## a-InGaZnO (In:Ga:Zn = 2:1:1), In atom (bonded to 5 O and 1 H; to 6 O without the defect; 1.93 Å from the defect) at an O vacancy holding two H (charge 0; as two H on metals; the missing O was bonded to 3 In; nearest metals In at 1.9 Å, In at 2.1 Å, In at 2.3 Å, In at 3.1 Å and Ga at 3.4 Å)
r2SCAN results
remark: not checked against measurements; a learned potential made the glass; with the core hole its sign may differ
initial-state In 1s binding-energy shift (relative to its element's mean in the defect-free film): -0.12 eV
initial-state In 1s binding-energy shift (relative to the same atom without the defect): 0.61 eV

## a-InGaZnO (In:Ga:Zn = 2:3:1), In atom (with a share of the trapped electrons; neighbours O at 2.05, 2.16, 2.27 and 2.29 Å; nearest metal Ga at 2.57 Å; 3.15 Å from the defect) at interstitial H (charge -1; as a hydroxyl; nearest metals Ga at 2.3 Å, Zn at 2.5 Å, Zn at 2.8 Å, Ga at 2.9 Å and In at 2.9 Å)
r2SCAN results
remark: not checked against measurements; a learned potential made the glass; it may ionize in a larger cell; metals trap two of the electrons, and in HSE06 such forms are almost never as stable as charge +1; without the cell's charged background, about 0.2 eV higher per unit of positive charge; with the core hole its sign may differ
initial-state In 1s binding-energy shift (relative to its element's mean in the defect-free film): -0.45 eV
initial-state In 1s binding-energy shift (relative to the same atom without the defect): -0.17 eV

## a-InGaZnO (In:Ga:Zn = 5:1:3), In atom (bonded to 6 O; 2.71 Å from the defect) at interstitial H (charge +1; as a hydroxyl; nearest metals Zn at 2.6 Å, In at 2.6 Å, In at 2.7 Å, In at 2.7 Å and In at 2.8 Å)
r2SCAN results
remark: not checked against measurements; a learned potential made the glass; without the cell's charged background, about 0.2 eV higher per unit of positive charge; with the core hole its sign may differ
initial-state In 1s binding-energy shift (relative to its element's mean in the defect-free film): -0.35 eV
initial-state In 1s binding-energy shift (relative to the same atom without the defect): 0.12 eV

## amorphous oxide of In and Ga in the atomic ratio 2:1, In atom (bonded to 5 O; 2.29 Å from the defect) at an O vacancy (charge +2; the missing O was bonded to 4 In; nearest metals In at 2.2 Å, In at 2.3 Å, In at 2.3 Å, In at 2.5 Å and In at 3.6 Å)
r2SCAN results
remark: not checked against measurements; a learned potential made the glass; without the cell's charged background, about 0.2 eV higher per unit of positive charge; with the core hole its sign may differ
initial-state In 1s binding-energy shift (relative to its element's mean in the defect-free film): 0.44 eV
initial-state In 1s binding-energy shift (relative to the same atom without the defect): 0.39 eV

## amorphous oxide of In and Zn in the atomic ratio 2:1, In atom (bonded to 6 O; 2.58 Å from the defect) at an O vacancy with one H 4.4 Å away (charge -1; as H on metal; the missing O was bonded to 2 In and 2 Zn; the metals nearest to the vacant site are In at 1.8 Å, In at 2.0 Å, Zn at 2.2 Å, Zn at 3.2 Å and In at 3.5 Å)
r2SCAN results
remark: not checked against measurements; a learned potential made the glass; the structure isn't a minimum in HSE06; it may ionize in a larger cell; metals trap two of the electrons, and in HSE06 such forms are almost never as stable as charge +1; without the cell's charged background, about 0.2 eV higher per unit of positive charge; with the core hole its sign may differ
initial-state In 1s binding-energy shift (relative to its element's mean in the defect-free film): 0.03 eV
initial-state In 1s binding-energy shift (relative to the same atom without the defect): -0.09 eV

## low-density a-InGaZnO4 model with ρ = 5.53 g·cm⁻³, In atom (bonded to 5 O; 3.28 Å from the defect) at an O vacancy holding two H (charge 0; as two H on metals; the missing O was bonded to 3 In and 1 Ga; nearest metals Ga at 1.9 Å, In at 2.3 Å, In at 2.4 Å, In at 2.8 Å and Zn at 3.3 Å)
r2SCAN results
remark: not checked against measurements; a learned potential made the glass; includes a lasting rearrangement of the glass; with the core hole its sign may differ
initial-state In 1s binding-energy shift (relative to its element's mean in the defect-free film): 0.32 eV
initial-state In 1s binding-energy shift (relative to the same atom without the defect): 0.05 eV

## amorphous oxide of In and Ga in the atomic ratio 3:1, In atom (bonded to 4 O and 1 H; to 5 O without the defect; 2.03 Å from the defect) at an O vacancy with one H 2.3 Å away (charge -1; as H on metal; the missing O was bonded to 4 In; the metals nearest to the vacant site are Ga at 1.6 Å, In at 2.2 Å, In at 2.3 Å, In at 2.6 Å and In at 3.7 Å)
r2SCAN results
remark: not checked against measurements; a learned potential made the glass; it may ionize in a larger cell; metals trap two of the electrons, and in HSE06 such forms are almost never as stable as charge +1; without the cell's charged background, about 0.2 eV higher per unit of positive charge; with the core hole its sign may differ
initial-state In 1s binding-energy shift (relative to its element's mean in the defect-free film): 0.53 eV
initial-state In 1s binding-energy shift (relative to the same atom without the defect): 0.29 eV

## amorphous oxide of In and Zn in the atomic ratio 1:2, In atom (bonded to 5 O; 3.91 Å from the defect) at interstitial H (charge -1; as H on metal; nearest metals Zn at 1.6 Å, In at 1.8 Å, Zn at 2.3 Å, Zn at 3.3 Å and In at 3.4 Å)
r2SCAN results
remark: not checked against measurements; a learned potential made the glass; usually not the lowest form at this charge; without the cell's charged background, about 0.2 eV higher per unit of positive charge; with the core hole its sign may differ
initial-state In 1s binding-energy shift (relative to its element's mean in the defect-free film): 0.19 eV
initial-state In 1s binding-energy shift (relative to the same atom without the defect): -0.02 eV

## amorphous In-Ga-Zn oxide (In:Ga:Zn = 10:1:1), In atom (bonded to 5 O; 2.96 Å from the defect) at interstitial H (charge +1; as a hydroxyl; nearest metals Zn at 2.5 Å, In at 2.8 Å, In at 2.9 Å, In at 3.0 Å and In at 3.0 Å)
r2SCAN results
remark: not checked against measurements; a learned potential made the glass; the structure isn't a minimum in HSE06; includes a lasting rearrangement of the glass; without the cell's charged background, about 0.2 eV higher per unit of positive charge; with the core hole its sign may differ
initial-state In 1s binding-energy shift (relative to its element's mean in the defect-free film): -0.20 eV
initial-state In 1s binding-energy shift (relative to the same atom without the defect): 0.10 eV

## amorphous oxide of In and Ga in the atomic ratio 1:1, In atom (bonded to 5 O; 3.60 Å from the defect) at two interstitial H from a split H2 (charge 0; as one H on metal and a hydroxyl; the metals nearest to either H are In at 1.8 Å, Ga at 2.3 Å, In at 2.7 Å, In at 2.7 Å and In at 2.8 Å)
r2SCAN results
remark: not checked against measurements; a learned potential made the glass; with the core hole its sign may differ
initial-state In 1s binding-energy shift (relative to its element's mean in the defect-free film): 0.37 eV
initial-state In 1s binding-energy shift (relative to the same atom without the defect): -0.04 eV

## amorphous In-Ga-Zn oxide (In:Ga:Zn = 3:1:1), In atom (bonded to 6 O; 3.16 Å from the defect) at interstitial H (charge +1; as a hydroxyl; nearest metals Ga at 2.4 Å, In at 2.6 Å, Ga at 2.6 Å, In at 2.9 Å and In at 2.9 Å)
r2SCAN results
remark: not checked against measurements; a learned potential made the glass; without the cell's charged background, about 0.2 eV higher per unit of positive charge; with the core hole its sign may differ
initial-state In 1s binding-energy shift (relative to its element's mean in the defect-free film): 0.10 eV
initial-state In 1s binding-energy shift (relative to the same atom without the defect): 0.15 eV

## amorphous oxide of In and Zn in the atomic ratio 5:1, In atom (bonded to 6 O; 3.75 Å from the defect) at interstitial H (charge +1; as a hydroxyl; nearest metals Zn at 2.5 Å, Zn at 2.5 Å, In at 2.7 Å, In at 2.7 Å and In at 2.8 Å)
r2SCAN results
remark: not checked against measurements; a learned potential made the glass; without the cell's charged background, about 0.2 eV higher per unit of positive charge; with the core hole its sign may differ
initial-state In 1s binding-energy shift (relative to its element's mean in the defect-free film): -0.42 eV
initial-state In 1s binding-energy shift (relative to the same atom without the defect): -0.03 eV

## a-InGaZnO (In:Ga:Zn = 2:1:3), In atom (bonded to 6 O; 3.90 Å from the defect) at an O vacancy (charge +2; the missing O was bonded to 1 In and 3 Zn; nearest metals Zn at 1.9 Å, Zn at 2.1 Å, In at 2.5 Å, Zn at 2.6 Å and Zn at 3.1 Å)
r2SCAN results
remark: not checked against measurements; a learned potential made the glass; without the cell's charged background, about 0.2 eV higher per unit of positive charge; with the core hole its sign may differ
initial-state In 1s binding-energy shift (relative to its element's mean in the defect-free film): 0.17 eV
initial-state In 1s binding-energy shift (relative to the same atom without the defect): 0.11 eV

## a-InGaZnO (In:Ga:Zn = 2:1:2), In atom (neighbours O at 2.12, 2.18, 2.21, 2.23, 2.24 and 2.31 Å; nearest metal Ga at 3.11 Å), non-defective cell, melt-quench realization 6
r2SCAN results
remark: not checked against measurements; a learned potential made the glass
initial-state In 1s binding-energy shift (relative to its element's mean in the defect-free film): 0.15 eV

## a-InGaZnO (In:Ga:Zn = 3:2:1), In atom (bonded to 5 O; 3.32 Å from the defect) at interstitial H (charge -1; as H on metal; nearest metals Zn at 1.7 Å, Zn at 1.8 Å, Ga at 3.1 Å, Zn at 3.1 Å and Ga at 3.2 Å)
r2SCAN results
remark: not checked against measurements; a learned potential made the glass; usually not the lowest form at this charge; without the cell's charged background, about 0.2 eV higher per unit of positive charge; with the core hole its sign may differ
initial-state In 1s binding-energy shift (relative to its element's mean in the defect-free film): 0.25 eV
initial-state In 1s binding-energy shift (relative to the same atom without the defect): -0.03 eV

## a-InGaZnO (In:Ga:Zn = 4:1:1), In atom (bonded to 5 O; 2.77 Å from the defect) at an O vacancy (charge +2; the missing O was bonded to 2 In and 1 Ga; nearest metals In at 2.3 Å, Ga at 2.6 Å, In at 2.8 Å, Zn at 3.0 Å and In at 3.8 Å)
r2SCAN results
remark: not checked against measurements; a learned potential made the glass; without the cell's charged background, about 0.2 eV higher per unit of positive charge; with the core hole its sign may differ
initial-state In 1s binding-energy shift (relative to its element's mean in the defect-free film): 0.08 eV
initial-state In 1s binding-energy shift (relative to the same atom without the defect): 0.44 eV